Calculated properties

formula, system, theory, result
gaseous MoF5(NHMe), name: pentafluoro(methylamido)molybdenum, ωB97M-V//ωB97X-D3(BJ), Mo 4d contribution to the orbital occupied by the extra electron at the optimized anion geometry 67 %; F 2p contribution to the orbital occupied by the extra electron at the optimized anion geometry 24 %; residual weight of the relaxed anion's extra-electron orbital after projecting out the occupied free-atom shells 6 %; r_rms of the extra electron's orbital in the relaxed anion 1.3 Å
gaseous MoOBr3, name: tribromooxomolybdenum, ωB97M-V//ωB97X-D3(BJ), Mo 4d contribution to the orbital occupied by the extra electron at the optimized anion geometry 64 %; Br 4p contribution to the orbital occupied by the extra electron at the optimized anion geometry 29 %; O 2p contribution to the orbital occupied by the extra electron at the optimized anion geometry 4 %; r_rms of the extra electron's orbital in the relaxed anion 1.8 Å